Ni2AgIn2 (No. 156) | PET-OMat-S (machine-learned potential) | minimum optical phonon frequency ω_min at the Γ point (imaginary modes negative) 89.30 cm⁻¹
scheelite-type SrCrO4 | MACE-MPA-0 (machine-learned potential) | minimum optical phonon frequency ω_min at the Γ point (imaginary modes negative) 79.83 cm⁻¹
CoIn6Bi2 (No. 189) | PBEsol | minimum optical phonon frequency ω_min at the Γ point (imaginary modes negative) 35.68 cm⁻¹
Cd5SSe2Te2 (No. 8) | PET-MAD-S 1.6 (machine-learned potential) | minimum optical phonon frequency ω_min at the Γ point (imaginary modes negative) 31.38 cm⁻¹
NbV4Fe5 (No. 123) | r2SCAN (remark: doubtful) | minimum optical phonon frequency ω_min at the Γ point (imaginary modes negative) 75.41 cm⁻¹
Ti6Ru5Ir (Immm) | MACE-MPA-0 (machine-learned potential) | minimum optical phonon frequency ω_min at the Γ point (imaginary modes negative) 109.1 cm⁻¹
V3Mo2Rh (No. 123) | MACE-MPA-0 (machine-learned potential) | minimum optical phonon frequency ω_min at the Γ point (imaginary modes negative) 97.03 cm⁻¹
TaNb10 (No. 12) | PET-MAD-S 1.6 (machine-learned potential) | minimum optical phonon frequency ω_min at the Γ point (imaginary modes negative) 68.77 cm⁻¹
In4AlPSb4 (No. 44) | MACE-MPA-0 (machine-learned potential) | minimum optical phonon frequency ω_min at the Γ point (imaginary modes negative) 37.41 cm⁻¹
Hf4NbS10 (No. 12) | rVV10 | minimum optical phonon frequency ω_min at the Γ point (imaginary modes negative) 38.24 cm⁻¹
Cu2SiSeTe2 (No. 36) | PBEsol | minimum optical phonon frequency ω_min at the Γ point (imaginary modes negative) 39.84 cm⁻¹
MgZnGa (No. 187) | PET-OMat-S (machine-learned potential) | minimum optical phonon frequency ω_min at the Γ point (imaginary modes negative) 96.18 cm⁻¹
Pt4S3Se3Te2 (Cm) | rVV10 | minimum optical phonon frequency ω_min at the Γ point (imaginary modes negative) 33.33 cm⁻¹
NbMnFeAl (No. 216) | PBEsol | minimum optical phonon frequency ω_min at the Γ point (imaginary modes negative) 235.0 cm⁻¹
BaNiSnGe2 (No. 107) | PBEsol | minimum optical phonon frequency ω_min at the Γ point (imaginary modes negative) 88.52 cm⁻¹
Ca3InGa (No. 63) | PBEsol | minimum optical phonon frequency ω_min at the Γ point (imaginary modes negative) 43.32 cm⁻¹
PtNi6Zn2 (No. 12) | PBEsol | minimum optical phonon frequency ω_min at the Γ point (imaginary modes negative) 95.92 cm⁻¹
Sc5RuAl4 (No. 123) | PBEsol | minimum optical phonon frequency ω_min at the Γ point (imaginary modes negative) 87.12 cm⁻¹
Sc4RuZnGa2 (No. 166) | PET-OMat-S (machine-learned potential) | minimum optical phonon frequency ω_min at the Γ point (imaginary modes negative) 96.03 cm⁻¹
TiNb2Mo (No. 216) | PET-OMat-S (machine-learned potential) | minimum optical phonon frequency ω_min at the Γ point (imaginary modes negative) 134.4 cm⁻¹
Au2AgZn (P4/mmm) | PBEsol | minimum optical phonon frequency ω_min at the Γ point (imaginary modes negative) 66.76 cm⁻¹
InGa4P5 (No. 119) | PET-OMat-S (machine-learned potential) | minimum optical phonon frequency ω_min at the Γ point (imaginary modes negative) 61.70 cm⁻¹
Cs2NbSeCl5 (I4mm) | PBEsol | minimum optical phonon frequency ω_min at the Γ point (imaginary modes negative) 39.77 cm⁻¹
HfCo4As2 (P42/mnm) | PBEsol | minimum optical phonon frequency ω_min at the Γ point (imaginary modes negative) 83.91 cm⁻¹